Formula & Space group & Theory & Remark & Heat of formation [eV atom⁻¹] \\
\hline
In₄Ga₃As₄Sb₃ & R3m & PBEsol & - & -0.13 \\
Ni₃Se₄O₁₀Cl₂ & C2/m & N12 & not the ground state; doubtful: it includes the strain energy of another functional's geometry & -0.69 \\
HfZrCoSi₂ & C2/m & BEEF-vdW & doubtful: it includes the strain energy of another functional's geometry & -0.86 \\
HfTa2SnSe8 & P2/m & HSE06+D3(BJ) & doubtful: it includes the strain energy of another functional's geometry & -0.89 \\
ordered LaP₀.₈Sb₀.₂ & C2/m & PBEsol & - & -1.48 \\
CsAg2BrCl2 & Cmcm & rev-vdW-DF2 & doubtful: it includes the strain energy of another functional's geometry & -1.04 \\
CsRbNiBi₂ & Cmcm & PBEsol & - & -0.23 \\
Cs₂K₂CdP₂ & R3̄m & SevenNet-0 (machine-learned potential) & - & -0.35 \\